Computed values

PBEsol run on Ca4H7F (space group P-43m) finished: directionally averaged hole effective mass (harmonic mean) = 0.309 m_e, polycrystalline shear modulus in the Voigt-Reuss-Hill approximation = 34.23 GPa, E_VRH = 83.81 GPa, Γ-point frequency of the computational cell's topmost phonon branch = 1065 cm⁻¹, energy relative to the composition-weighted average of CaF2 and CaH2 in their Fm-3m forms = -0.821 meV atom⁻¹, Voigt-Reuss-Hill Poisson ratio ν_VRH = 0.224
PET-OMat-S (machine-learned potential) run on L12 ZrPt3 (space group Pm-3m) (remark: without LO-TO splitting) finished: highest-frequency Γ mode without LO–TO splitting = 165 cm⁻¹
HSE06 run on Hf3C2N (space group #139) finished: formation energy per atom = -1.36 eV atom⁻¹
HSE06 run on YPt2Ga3 (space group #191) (remark: doubtful: it includes the strain energy of another functional's geometry) finished: formation energy per atom = -0.96 eV atom⁻¹
HSE06 run on CaMgGa2Al (space group #119) (remark: doubtful: it includes the strain energy of another functional's geometry) finished: formation energy per atom = -0.38 eV atom⁻¹
optB88-vdW run on ScIn2AuO6 (space group #2) finished: calculated band gap = 1.58 eV
rVV10 run on HfZrSe2Te2 (space group #164), ε_biax = -0.5% in the (0001) plane finished: calculated band gap = 0.00 eV
PBEsol run on delafossite PdCoO2 (space group #166), [11-20], [0001] shear strain component = +2.4% finished: e-ph coupling constant = 0.053, electronic mean free path ℓ at 300 K = 47.61 nm